Relaxed structures from a DFT study of W on Si's site near the interface of SiO2 on Si(001) (model 3)

They can include metastable forms and reference structures, such as a clean host or a free molecule. Learned potentials proposed many of the starting structures, and made any amorphous part.

A periodic cell (H6O69Si132W, charge -4), relaxed in r2SCAN:
208
Lattice="10.8886 0 0 0 10.8886 0 0.5359 0.1607 30.0152" pbc="T T T"
O 2.705 8.127 0.235
O 5.882 0.258 0.433
O 8.355 2.767 0.489
Si 7.065 1.65 0.632
Si 3.839 9.291 0.559
Si 1.285 1.298 0.736
Si 4.376 4.159 0.655
Si 1.578 7.04 0.689
Si 7.429 7.403 0.815
Si 9.103 9.121 0.792
Si 9.467 3.821 0.95
Si 2.818 5.428 1.919
Si 5.524 8.268 1.922
Si 2.843 0.044 1.959
Si 8.251 0.059 1.998
Si 8.333 5.576 2.038
Si 0.038 8.218 2.016
Si 5.657 2.845 2.084
Si 0.094 2.648 2.235
Si 4.221 1.424 3.333
Si 4.226 6.812 3.289
Si 1.52 4.098 3.397
Si 6.966 4.212 3.435
Si 1.446 9.599 3.352
Si 6.846 9.623 3.362
Si 9.607 1.278 3.494
Si 9.692 6.835 3.461
Si 2.872 2.741 4.748
Si 2.846 8.19 4.654
Si 8.246 8.231 4.712
Si 5.531 0.068 4.754
Si 8.29 2.761 4.758
Si 0.161 5.451 4.777
Si 5.552 5.514 4.76
Si 0.118 10.874 4.819
Si 1.486 1.388 6.12
Si 6.912 1.414 6.119
Si 4.217 4.121 6.115
Si 9.671 4.088 6.126
Si 1.522 6.842 6.095
Si 6.919 6.87 6.121
Si 9.618 9.527 6.138
Si 4.176 9.552 6.077
Si 8.294 5.468 7.445
Si 11.017 2.733 7.49
Si 5.569 2.767 7.474
Si 2.861 5.48 7.473
Si 5.545 8.222 7.469
Si 11.008 8.166 7.451
Si 2.833 10.902 7.457
Si 8.276 10.927 7.474
Si 4.199 1.392 8.798
Si 1.5 4.099 8.828
Si 6.948 4.113 8.831
Si 9.666 6.802 8.818
Si 1.467 9.537 8.817
Si 6.904 9.578 8.842
Si 9.642 1.38 8.858
Si 4.214 6.843 8.852
Si 8.284 8.17 10.122
Si 5.535 0.069 10.167
Si 2.871 2.743 10.168
Si 8.283 2.751 10.202
Si 11.022 5.437 10.164
Si 5.596 5.471 10.176
Si 2.827 8.202 10.183
Si 11.006 10.883 10.18
Si 1.514 1.363 11.507
Si 4.248 4.097 11.534
Si 1.5 6.779 11.529
Si 6.963 6.828 11.539
Si 9.619 9.501 11.505
Si 4.174 9.61 11.523
Si 6.867 1.421 11.562
Si 9.674 4.099 11.552
Si 11.056 2.715 12.826
Si 10.952 8.094 12.809
Si 5.57 8.239 12.779
Si 8.21 10.851 12.784
Si 2.913 5.455 12.863
Si 8.318 5.462 12.898
Si 2.839 10.935 12.924
Si 5.552 2.791 12.972
Si 9.605 1.31 14.042
Si 1.422 9.441 14.104
Si 1.576 4.048 14.189
Si 4.276 6.911 14.175
Si 6.873 9.534 14.228
Si 6.973 4.163 14.327
Si 9.66 6.793 14.312
Si 4.185 1.426 14.356
Si 10.867 10.741 15.339
Si 8.382 2.671 15.481
Si 11.108 5.384 15.536
Si 2.809 8.184 15.475
Si 5.762 5.77 15.599
Si 8.247 8.193 15.598
Si 5.571 10.911 15.635
Si 3.046 2.987 15.71
O 1.052 0.852 16.096
Si 10.107 3.647 16.734
Si 4.215 4.646 16.811
Si 1.788 6.563 16.83
Si 7.263 1.152 16.871
Si 4.007 9.622 16.858
Si 9.384 9.754 16.854
Si 0.822 2.012 17.194
O 2.337 2.608 17.213
Si 6.907 7.12 17.218
O 3.014 5.621 17.401
O 8.336 10.908 17.417
H 3.112 10.537 17.626
O 5.002 4.023 18.113
H 9.715 4.023 18.109
O 6.74 1.99 18.192
O 1.065 7.202 18.158
O 9.975 8.999 18.21
Si 5.377 8.509 18.35
O 0.354 1.244 18.554
Si 6.293 3.4 18.838
O 7.545 4.44 18.911
O 9.552 6.433 18.94
Si 10.609 7.673 18.899
Si 7.971 6.015 19.093
O 5.999 9.778 19.239
O 4.769 7.499 19.528
Si 10.927 1.214 20.12
O 5.813 3.106 20.349
O 9.329 1.129 20.45
O 11.052 8.102 20.407
O 4.67 0.751 20.748
O 7.725 6.295 20.706
Si 5.662 10.363 20.708
O 0.699 10.745 20.739
O 0.645 2.562 20.751
O 3.242 2.902 21.046
Si 4.582 7.631 21.131
Si 4.723 2.304 21.215
Si 10.936 9.394 21.365
O 7.044 10.867 21.365
O 1.59 4.922 21.458
O 3.067 7.204 21.51
O 4.933 9.168 21.544
Si 8.609 0.218 21.59
Si 1.779 3.3 21.622
O 9.353 9.667 21.615
O 5.539 6.65 21.984
Si 7.037 6.072 22.159
Si 2.36 6.025 22.364
O 7 4.51 22.62
O 5.248 2.466 22.741
O 0.784 9.117 22.768
O 8.814 0.952 23.006
O 1.536 2.783 23.129
O 3.484 5.163 23.144
O 7.763 6.908 23.345
O 1.391 6.679 23.472
Si 6.236 3.44 23.587
H 1.967 3.199 23.886
Si 0.69 8.048 23.979
O 10.049 7.704 24.278
O 7.258 2.501 24.407
Si 8.143 1.142 24.464
O 5.365 4.274 24.659
Si 3.935 5.016 24.689
Si 8.603 7.17 24.713
O 7.226 10.71 24.761
O 4.053 6.482 25.323
O 1.38 8.655 25.285
O 2.768 4.106 25.35
O 9.365 1.354 25.498
O 8.742 5.768 25.518
O 7.953 8.332 25.641
O 5.436 8.723 25.633
Si 6.851 9.521 25.833
H 2.912 10.54 25.944
O 0.828 2.569 26.21
Si 4.578 7.566 26.417
Si 2.193 9.387 26.495
Si 10.195 2.151 26.648
Si 2.133 3.419 26.695
O 9.402 3.541 26.916
Si 9.015 5.117 26.995
O 3.263 8.281 27.038
O 6.79 10.286 27.244
O 3.257 2.462 27.32
O 5.359 4.038 27.462
O 5.47 6.733 27.478
O 10.279 5.929 27.631
O 1.141 9.909 27.604
O 1.698 4.629 27.67
O 7.666 5.313 27.843
O 10.347 1.098 27.868
Si 4.714 2.619 28.133
Si 6.068 5.338 28.119
W 6.039 0.509 28.628
Si 0.622 5.428 28.587
Si 11.039 10.711 28.623
O 7.197 2.04 29.016
O 4.711 10.016 29.084
O 9.935 9.674 29.194
O 1.379 6.648 29.317
H 7.734 7.281 29.392
O 4.276 3.249 29.613
O 10.879 4.409 29.641
H 2.297 2.363 29.702
O 5.795 5.367 29.72
O 0.93 0.333 29.929

A periodic cell (H6O69Si132W, charge -3, net moment 1 μB), relaxed in r2SCAN:
208
Lattice="10.8886 0 0 0 10.8886 0 0.5359 0.1607 30.0152" pbc="T T T"
O 2.697 8.153 0.22
O 5.782 0.298 0.435
O 8.341 2.805 0.453
Si 7.103 1.651 0.608
Si 3.805 9.329 0.569
Si 1.265 1.289 0.736
Si 4.377 4.166 0.689
Si 1.574 7.059 0.675
Si 7.423 7.4 0.803
Si 9.098 9.119 0.78
Si 9.464 3.84 0.943
Si 2.805 5.446 1.916
Si 5.519 8.277 1.896
Si 2.818 0.057 1.987
Si 8.242 0.063 1.984
Si 8.328 5.584 2.038
Si 10.921 8.222 2.015
Si 5.673 2.832 2.075
Si 0.083 2.654 2.224
Si 4.22 1.431 3.335
Si 4.214 6.829 3.28
Si 1.507 4.106 3.389
Si 6.965 4.216 3.43
Si 1.428 9.599 3.362
Si 6.83 9.634 3.35
Si 9.595 1.288 3.485
Si 9.685 6.842 3.461
Si 2.864 2.755 4.738
Si 5.544 5.524 4.744
Si 2.835 8.196 4.655
Si 8.234 8.24 4.702
Si 5.526 0.073 4.753
Si 8.283 2.768 4.756
Si 0.154 5.458 4.773
Si 0.103 10.881 4.814
Si 1.478 1.396 6.107
Si 6.906 1.422 6.114
Si 4.208 4.134 6.104
Si 9.666 4.093 6.12
Si 1.515 6.845 6.092
Si 6.911 6.876 6.109
Si 9.604 9.534 6.133
Si 4.168 9.557 6.073
Si 8.287 5.474 7.43
Si 11 8.173 7.439
Si 2.823 10.909 7.444
Si 8.267 0.046 7.465
Si 11.012 2.739 7.48
Si 5.561 2.778 7.459
Si 2.854 5.485 7.465
Si 5.538 8.226 7.457
Si 4.189 1.401 8.784
Si 9.636 1.386 8.847
Si 1.495 4.104 8.819
Si 6.941 4.12 8.818
Si 4.207 6.848 8.842
Si 9.658 6.807 8.805
Si 1.459 9.543 8.805
Si 6.897 9.582 8.829
Si 5.527 0.075 10.15
Si 8.278 8.175 10.107
Si 2.864 2.748 10.158
Si 8.277 2.758 10.188
Si 11.015 5.442 10.15
Si 5.589 5.476 10.164
Si 2.821 8.208 10.169
Si 11 10.889 10.168
Si 1.507 1.367 11.497
Si 6.862 1.424 11.545
Si 4.242 4.101 11.524
Si 9.669 4.104 11.54
Si 1.493 6.785 11.513
Si 6.958 6.833 11.524
Si 9.613 9.506 11.49
Si 4.17 9.614 11.51
Si 11.05 2.719 12.822
Si 10.947 8.099 12.802
Si 5.566 8.242 12.772
Si 8.204 10.856 12.777
Si 2.905 5.46 12.856
Si 8.313 5.467 12.89
Si 2.834 10.939 12.918
Si 5.547 2.791 12.964
Si 9.598 1.315 14.038
Si 1.418 9.445 14.099
Si 1.567 4.054 14.186
Si 4.273 6.911 14.168
Si 6.87 9.537 14.223
Si 6.968 4.166 14.317
Si 9.656 6.797 14.304
Si 4.183 1.424 14.353
Si 10.865 10.746 15.343
Si 8.374 2.675 15.485
Si 11.101 5.387 15.538
Si 2.807 8.186 15.474
Si 5.757 5.768 15.6
Si 8.245 8.197 15.599
Si 5.567 10.91 15.638
Si 3.04 2.986 15.712
O 1.048 0.856 16.099
Si 10.104 3.647 16.738
Si 4.211 4.643 16.815
Si 1.785 6.564 16.83
Si 7.258 1.153 16.878
Si 4.002 9.622 16.862
Si 9.383 9.756 16.86
Si 0.818 2.012 17.202
O 2.332 2.61 17.215
Si 6.905 7.121 17.218
O 3.01 5.621 17.398
O 8.335 10.911 17.417
H 3.105 10.54 17.623
O 4.998 4.021 18.114
H 9.71 4.025 18.111
O 6.734 1.989 18.197
O 1.064 7.207 18.155
O 9.973 8.999 18.213
Si 5.375 8.509 18.352
O 0.346 1.243 18.559
Si 6.288 3.4 18.843
O 7.54 4.44 18.907
O 9.552 6.431 18.932
Si 10.608 7.672 18.9
Si 7.972 6.013 19.092
O 5.998 9.777 19.239
O 4.777 7.491 19.528
Si 10.927 1.205 20.129
O 5.811 3.111 20.355
O 11.053 8.092 20.408
O 9.331 1.121 20.468
O 7.731 6.291 20.706
Si 5.664 10.357 20.711
O 0.702 10.734 20.741
O 4.679 0.749 20.756
O 0.648 2.552 20.758
O 3.246 2.892 21.064
Si 4.588 7.623 21.131
Si 4.729 2.301 21.224
Si 10.942 9.383 21.368
O 7.046 10.849 21.374
O 1.594 4.912 21.464
O 3.073 7.192 21.507
O 4.932 9.161 21.544
Si 8.611 0.2 21.6
Si 1.78 3.291 21.629
O 9.36 9.653 21.625
O 5.547 6.646 21.987
Si 7.046 6.069 22.159
Si 2.37 6.014 22.362
O 7.014 4.508 22.629
O 5.262 2.463 22.75
O 0.794 9.104 22.77
O 8.806 0.92 23.026
O 1.53 2.779 23.139
O 3.498 5.151 23.141
O 7.77 6.907 23.346
O 1.414 6.668 23.483
Si 6.251 3.438 23.592
H 1.975 3.194 23.887
Si 0.707 8.035 23.98
O 10.068 7.681 24.285
O 7.266 2.497 24.424
Si 8.154 1.141 24.483
O 5.381 4.271 24.672
Si 3.956 5.022 24.681
Si 8.62 7.152 24.708
O 7.233 10.723 24.842
O 4.088 6.495 25.305
O 1.393 8.646 25.289
O 2.795 4.121 25.37
O 9.385 1.357 25.506
O 8.74 5.749 25.516
O 7.981 8.314 25.652
O 5.464 8.739 25.71
Si 6.897 9.502 25.878
H 2.928 10.524 25.966
O 0.844 2.579 26.214
Si 4.588 7.554 26.43
Si 2.2 9.369 26.503
Si 10.214 2.15 26.655
Si 2.139 3.436 26.697
O 9.417 3.536 26.932
Si 9.028 5.111 26.992
O 3.268 8.259 27.051
O 3.261 2.47 27.337
O 6.885 10.232 27.33
O 5.403 3.99 27.492
O 5.462 6.697 27.49
O 10.289 5.934 27.618
O 1.149 9.889 27.616
O 1.715 4.636 27.685
O 10.376 1.096 27.872
O 7.681 5.301 27.851
Si 6.088 5.323 28.132
Si 4.677 2.65 28.174
W 6.061 0.468 28.627
Si 0.628 5.445 28.583
Si 11.044 10.697 28.623
O 7.331 1.887 28.943
O 4.627 10.122 29.086
O 9.923 9.671 29.182
O 1.38 6.674 29.301
H 7.729 7.279 29.379
O 10.887 4.436 29.646
H 2.272 2.334 29.682
O 4.271 3.231 29.657
O 5.801 5.344 29.728
O 0.922 0.303 29.945

A periodic cell (H6O69Si132W, charge -3, net moment 1 μB), relaxed in r2SCAN:
208
Lattice="10.8886 0 0 0 10.8886 0 0.5359 0.1607 30.0152" pbc="T T T"
O 8.298 2.719 0.2
O 2.823 8.243 0.159
Si 7.123 1.579 0.593
Si 1.655 7.185 0.659
Si 3.997 9.313 0.685
Si 1.325 1.232 0.752
Si 9.413 3.767 0.81
Si 4.294 4.394 0.758
Si 7.432 7.402 0.819
Si 9.096 9.141 0.776
Si 8.198 0.029 2.037
Si 5.577 2.806 1.956
Si 8.314 5.519 1.972
Si 2.804 5.616 2.046
Si 5.572 8.209 2.044
Si 0.052 8.261 1.996
Si 2.848 10.898 2.024
Si 0.059 2.638 2.144
Si 4.212 1.427 3.337
Si 1.47 4.123 3.349
Si 6.908 4.173 3.357
Si 9.698 6.805 3.391
Si 4.222 6.867 3.44
Si 1.434 9.59 3.394
Si 6.837 9.615 3.439
Si 9.587 1.303 3.473
Si 2.84 2.769 4.707
Si 8.252 2.773 4.724
Si 2.824 8.232 4.739
Si 8.273 8.198 4.699
Si 5.516 0.089 4.781
Si 0.141 5.457 4.761
Si 5.558 5.478 4.769
Si 0.093 10.89 4.809
Si 1.469 1.408 6.095
Si 6.909 1.428 6.12
Si 4.194 4.112 6.107
Si 9.641 4.098 6.099
Si 1.5 6.835 6.106
Si 6.927 6.856 6.108
Si 9.615 9.52 6.128
Si 4.162 9.59 6.12
Si 8.289 5.47 7.439
Si 5.545 8.22 7.447
Si 10.998 8.17 7.449
Si 2.809 0.047 7.463
Si 10.995 2.745 7.459
Si 5.551 2.77 7.464
Si 2.849 5.476 7.464
Si 8.268 10.922 7.452
Si 4.185 1.407 8.799
Si 9.633 1.381 8.832
Si 1.483 4.099 8.81
Si 6.934 4.117 8.816
Si 4.208 6.846 8.831
Si 9.656 6.806 8.81
Si 1.457 9.546 8.807
Si 6.898 9.576 8.822
Si 5.526 0.066 10.145
Si 11.014 5.441 10.147
Si 8.275 8.175 10.106
Si 2.855 2.754 10.158
Si 8.273 2.751 10.175
Si 5.585 5.476 10.158
Si 2.825 8.207 10.159
Si 10.995 10.891 10.162
Si 1.503 1.366 11.492
Si 6.861 1.419 11.537
Si 4.236 4.106 11.518
Si 9.665 4.098 11.528
Si 1.496 6.785 11.504
Si 6.954 6.83 11.517
Si 9.611 9.508 11.484
Si 4.17 9.608 11.506
Si 11.046 2.718 12.817
Si 10.95 8.101 12.79
Si 5.564 8.236 12.767
Si 8.206 10.857 12.772
Si 2.904 5.462 12.853
Si 8.311 5.462 12.879
Si 2.833 10.938 12.91
Si 5.543 2.79 12.952
Si 9.599 1.316 14.037
Si 1.419 9.445 14.093
Si 1.565 4.053 14.179
Si 4.273 6.907 14.165
Si 6.871 9.533 14.209
Si 4.18 1.424 14.343
Si 6.963 4.163 14.306
Si 9.659 6.794 14.286
Si 10.865 10.744 15.343
Si 8.37 2.676 15.482
Si 11.101 5.389 15.529
Si 2.809 8.187 15.47
Si 5.753 5.759 15.596
Si 8.247 8.19 15.579
Si 5.567 10.907 15.621
Si 3.033 2.981 15.711
O 1.041 0.838 16.127
Si 10.104 3.649 16.726
Si 4.208 4.633 16.815
Si 1.788 6.564 16.822
Si 9.378 9.748 16.846
Si 7.254 1.145 16.865
Si 4.008 9.625 16.852
Si 0.807 2.012 17.211
O 2.322 2.609 17.212
Si 6.912 7.117 17.196
O 3.009 5.616 17.39
O 8.332 10.903 17.4
H 3.116 10.544 17.616
O 4.99 4.006 18.113
H 9.725 4.029 18.101
O 1.069 7.212 18.142
O 6.719 1.97 18.182
O 9.97 8.993 18.195
Si 5.399 8.52 18.33
O 11.199 1.28 18.577
Si 6.292 3.388 18.827
O 7.55 4.422 18.835
O 9.559 6.423 18.897
Si 10.609 7.669 18.884
Si 7.982 5.99 19.054
O 6.022 9.787 19.213
O 4.807 7.494 19.495
Si 10.928 1.221 20.157
O 5.852 3.115 20.351
O 11.048 8.089 20.391
O 9.343 1.148 20.544
O 4.702 0.763 20.723
O 7.74 6.229 20.666
Si 5.682 10.368 20.688
O 0.707 10.732 20.718
O 0.679 2.555 20.783
O 3.28 2.914 21.008
Si 4.614 7.633 21.097
Si 4.753 2.309 21.208
Si 10.95 9.382 21.352
O 7.058 10.846 21.365
O 1.64 4.909 21.503
O 3.1 7.193 21.456
O 4.934 9.175 21.507
Si 8.615 0.193 21.65
Si 1.832 3.287 21.632
O 9.371 9.649 21.622
O 5.586 6.673 21.952
Si 7.057 6.033 22.124
Si 2.436 6.028 22.36
O 6.98 4.485 22.615
O 5.242 2.462 22.747
O 0.824 9.101 22.74
O 8.772 0.846 23.103
O 1.65 2.745 23.138
O 3.604 5.225 23.138
O 7.828 6.843 23.291
O 1.511 6.692 23.494
Si 6.237 3.422 23.604
H 2.061 3.199 23.883
Si 0.74 8.034 23.951
O 10.116 7.61 24.207
O 7.254 2.483 24.42
Si 8.157 1.145 24.571
O 5.388 4.258 24.702
Si 4.004 5.082 24.696
Si 8.669 7.096 24.65
O 7.292 10.739 25.042
O 2.774 4.217 25.314
O 1.371 8.671 25.274
O 4.173 6.527 25.377
O 9.448 1.457 25.484
O 8.794 5.717 25.5
O 8.033 8.246 25.571
O 5.531 8.798 25.761
H 2.857 10.61 25.902
Si 7.024 9.439 26.007
O 0.796 2.697 26.173
Si 4.62 7.654 26.469
Si 2.175 9.436 26.458
Si 2.038 3.612 26.632
Si 10.194 2.232 26.681
O 9.445 3.626 27.038
Si 9.008 5.185 27.025
O 3.279 8.378 27.026
O 3.123 2.7 27.393
O 7.417 1.64 27.496
O 1.603 4.865 27.539
O 7.193 9.845 27.541
O 5.282 4.218 27.574
O 5.439 6.874 27.628
O 1.128 9.921 27.59
O 10.187 6.083 27.72
O 7.63 5.385 27.832
O 10.427 1.17 27.889
Si 6.069 5.494 28.213
Si 4.362 3.107 28.354
W 6.585 0.553 28.54
Si 0.585 5.565 28.584
Si 11.05 10.738 28.613
O 5.108 1.804 28.845
O 9.927 9.725 29.196
O 1.405 6.729 29.346
H 7.66 7.371 29.399
O 5.383 10.141 29.498
O 10.904 4.455 29.597
H 2.45 2.223 29.726
O 3.806 3.91 29.657
O 5.882 5.448 29.83
O 0.966 0.288 29.935

A periodic cell (H6O69Si132W), relaxed in r2SCAN:
208
Lattice="10.8886 0 0 0 10.8886 0 0.5359 0.1607 30.0152" pbc="T T T"
O 2.771 8.112 0.197
O 8.395 2.759 0.287
Si 4.425 4.02 0.569
Si 1.622 7.015 0.632
Si 3.864 9.241 0.649
Si 1.361 1.334 0.744
Si 7.312 1.615 0.726
Si 7.519 7.316 0.747
Si 9.2 9.059 0.715
Si 9.514 3.807 0.879
Si 2.825 5.315 1.812
Si 5.609 8.158 1.873
Si 5.709 2.749 2.043
Si 8.369 5.511 2.023
Si 0.103 8.165 2
Si 8.299 10.806 2.018
Si 2.841 10.898 1.994
Si 0.07 2.591 2.212
Si 4.23 6.717 3.208
Si 4.265 1.359 3.326
Si 1.516 4.052 3.346
Si 7.007 4.138 3.404
Si 9.738 6.776 3.43
Si 1.467 9.536 3.359
Si 6.85 9.533 3.361
Si 9.611 1.228 3.489
Si 2.876 8.112 4.618
Si 2.886 2.707 4.7
Si 5.566 5.45 4.704
Si 8.283 8.159 4.693
Si 8.302 2.703 4.759
Si 0.194 5.407 4.759
Si 0.137 10.824 4.804
Si 5.561 10.893 4.75
Si 4.192 9.486 6.047
Si 1.509 1.349 6.081
Si 6.929 1.361 6.111
Si 9.694 4.045 6.098
Si 4.229 4.077 6.076
Si 1.547 6.793 6.075
Si 6.933 6.805 6.074
Si 9.635 9.479 6.116
Si 8.306 5.421 7.418
Si 0.144 8.126 7.433
Si 5.569 8.165 7.437
Si 2.848 10.856 7.426
Si 0.154 2.693 7.466
Si 5.577 2.726 7.452
Si 2.882 5.436 7.455
Si 8.298 10.881 7.462
Si 9.664 1.345 8.835
Si 4.203 1.353 8.774
Si 1.516 4.064 8.807
Si 6.955 4.078 8.809
Si 4.232 6.803 8.829
Si 9.675 6.765 8.787
Si 1.482 9.507 8.799
Si 6.917 9.531 8.81
Si 8.295 8.135 10.116
Si 2.88 2.708 10.167
Si 8.299 2.72 10.194
Si 5.607 5.439 10.177
Si 11.032 5.409 10.155
Si 2.847 8.169 10.176
Si 5.549 10.917 10.152
Si 11.027 10.861 10.18
Si 1.523 1.342 11.521
Si 6.879 1.387 11.543
Si 4.25 4.074 11.536
Si 1.502 6.76 11.518
Si 6.969 6.803 11.536
Si 9.627 9.481 11.491
Si 4.194 9.577 11.525
Si 9.682 4.078 11.55
Si 10.961 8.077 12.832
Si 5.585 8.213 12.818
Si 8.216 10.832 12.805
Si 11.065 2.699 12.865
Si 2.911 5.44 12.891
Si 8.328 5.446 12.926
Si 5.568 2.765 12.988
Si 2.855 10.915 12.953
Si 9.597 1.304 14.065
Si 1.43 9.427 14.129
Si 1.566 4.05 14.234
Si 4.282 6.883 14.206
Si 6.971 4.155 14.348
Si 9.663 6.788 14.339
Si 6.889 9.521 14.26
Si 4.206 1.406 14.386
Si 10.884 10.747 15.386
Si 8.382 2.67 15.531
Si 2.815 8.168 15.521
Si 11.105 5.388 15.597
Si 5.767 5.758 15.658
Si 8.263 8.195 15.651
Si 5.585 10.902 15.684
Si 3.051 2.971 15.766
O 1.064 0.891 16.086
Si 10.108 3.646 16.786
Si 7.27 1.155 16.935
Si 4.221 4.629 16.875
Si 1.791 6.561 16.9
Si 3.995 9.633 16.887
Si 9.406 9.761 16.913
Si 0.82 2.006 17.236
O 2.338 2.6 17.256
Si 6.904 7.142 17.265
O 3.015 5.607 17.435
O 8.349 10.909 17.447
H 3.08 10.568 17.6
O 6.766 2.012 18.231
O 5.019 4.013 18.154
H 9.696 4.022 18.151
O 1.074 7.21 18.211
O 9.996 9.001 18.244
Si 5.36 8.545 18.393
O 11.183 1.203 18.539
Si 6.317 3.417 18.897
O 7.554 4.476 18.935
O 9.556 6.444 18.959
Si 10.618 7.68 18.962
Si 7.976 6.045 19.145
O 5.968 9.831 19.244
O 4.745 7.528 19.538
Si 10.912 1.234 20.129
O 5.849 3.127 20.399
O 9.324 1.181 20.5
O 11.041 8.123 20.459
O 0.674 2.601 20.659
O 7.703 6.379 20.727
Si 5.639 10.409 20.729
O 0.696 10.773 20.741
O 4.657 0.801 20.774
O 3.259 2.975 21.03
Si 4.536 7.678 21.145
Si 4.72 2.351 21.247
O 1.576 4.971 21.379
Si 10.929 9.44 21.394
O 7.031 10.893 21.367
O 3.009 7.281 21.497
O 4.905 9.21 21.546
Si 8.588 0.255 21.624
Si 1.775 3.355 21.561
O 9.347 9.714 21.641
O 5.491 6.689 21.987
Si 7 6.153 22.18
Si 2.289 6.083 22.315
O 6.999 4.587 22.618
O 5.229 2.536 22.776
O 0.781 9.182 22.797
O 8.736 0.971 23.057
O 1.496 2.843 23.065
O 3.426 5.26 23.121
O 1.266 6.689 23.404
O 7.681 7.013 23.377
Si 6.22 3.536 23.587
H 1.965 3.235 23.809
Si 0.633 8.07 23.957
O 9.979 7.817 24.282
O 7.243 2.625 24.44
Si 8.088 1.247 24.502
O 5.347 4.408 24.633
Si 3.909 5.127 24.646
Si 8.537 7.29 24.728
O 7.149 10.872 24.941
O 2.77 4.183 25.32
O 4.021 6.585 25.322
O 1.366 8.581 25.284
O 9.319 1.437 25.53
O 8.7 5.881 25.533
O 7.894 8.443 25.686
O 5.389 8.862 25.764
H 2.903 10.537 25.758
Si 6.819 9.651 25.979
O 0.767 2.676 26.16
Si 4.515 7.654 26.433
Si 2.171 9.437 26.392
Si 10.159 2.245 26.641
Si 2.047 3.551 26.621
O 9.364 3.629 26.952
Si 8.953 5.202 26.982
O 3.221 8.384 27.081
O 3.107 2.598 27.37
O 5.258 4.149 27.358
O 5.418 1.397 27.509
O 5.386 6.825 27.527
O 1.141 10.055 27.472
O 1.62 4.787 27.565
O 10.161 6.022 27.716
O 7.578 5.329 27.809
O 10.328 1.204 27.884
Si 4.631 2.74 27.911
Si 5.994 5.418 28.066
W 6.365 10.757 28.407
Si 0.574 5.52 28.547
Si 11.106 10.82 28.548
O 7.39 9.459 28.876
O 10.095 9.733 29.198
O 4.827 10.134 29.207
O 7.32 1.212 29.271
O 1.354 6.728 29.283
H 7.838 7.033 29.38
O 4.586 2.97 29.529
O 10.964 4.444 29.634
O 5.731 5.321 29.671
O 1.097 0.454 29.788
H 2.493 2.527 29.907
